Calculated properties

ordered Ge₀.₂Si₀.₈C (space group I4̄m2), +1.2% uniaxial strain along [110] by GFN1-xTB (tight binding) → computed direct band gap 2.259 eV